We ran r2SCAN on Cu2Ni3Sn2 (#12) (+0.75% biaxial strain in the (001) plane) and found that its density of states within about 0.2 eV of the Fermi level is 0.562 states/eV per atom, its energy relative to the unstrained cell is 0.847 meV/atom and its mean in-plane stress, positive in tension is 1.143 GPa.

We ran optB86b-vdW on LaPtSnSi (Cmcm) and found that its density of states within about 0.2 eV of the Fermi level is 0.359 states/eV per atom.

We ran PBEsol on Ba3Ag2Bi4 (C2/m) (on the lattice of Ba3Ag2Sb4) (remark: doubtful: a control may not isolate what it is meant to, or may not be quite as described) and found that its density of states within about 0.2 eV of the Fermi level is 0.231 states/eV per atom.

When Mg2Lu2Pt3 (#166) is calculated with r2SCAN, the density of states within about 0.2 eV of the Fermi level is 0.468 states/eV per atom.